Simulation summary

Q: What does HSE06-D3(BJ)//r2SCAN+rVV10 give for the reaction Cl* + H* → HCl(g) (recombinative desorption) at the two atoms of one dimer (Ge-Cl and Ge-H) on otherwise clean Ge(001)-2×1 under −3.0% in-plane strain (surface cell area 2.41 nm²) (remark: r2SCAN+rVV10 missed its lab check on barriers)?
A: The activation energy is 1.65 eV, the activation energy of the reverse reaction starting from the adsorbed products is 0.12 eV and the max(Ej − Ei) over all states i and later states j of the reaction path, including the desorbed state is 1.87 eV.

Task: estimate the LAK + Boltzmann transport with a constant mean free path result for 1T-RhTe2 (P-3m1) (r2SCAN structure) (remark: not checked against measurements; without dispersion, so weakly bound layers or chains may lie too far apart).
Answer: orbital magnetoresistance with the field perpendicular to the current (three-axis average, field × mean free path = 100 T nm) 0.74 %, orbital magnetoresistance with the field perpendicular to the current (three-axis average, field × mean free path = 1000 T nm) 24 %, orbital Δρ/ρ (B ∥ I, three-axis average, Bℓ = 100 T nm) 0.53 % and orbital Δρ/ρ (B ∥ I, three-axis average, Bℓ = 1000 T nm) 22 %

Task: estimate the RPBE ΔSCF on r2SCAN+rVV10 geometries result for an O atom (bonded to S) of intact adsorbed SOCl2 on bare CoSi2(111), ending in a Si-Co-Si trilayer (coverage 0.91 per nm²) (remark: not checked against measurements; at best metastable, as a reacted form is lower).
Answer: chemical shift of the oxygen 1s binding energy relative to oxygen bonded to sulfur in SOCl2 vapour, corrected by adding the work function of the adsorbate-free surface -3.33 eV

Q: What does r²SCAN give for Al-site Be in sapphire (aluminum oxide) (ground-state configuration in each charge state) (remark: not checked against measurements)?
A: The Ω_rel at q = 0 is 0.1 Å3.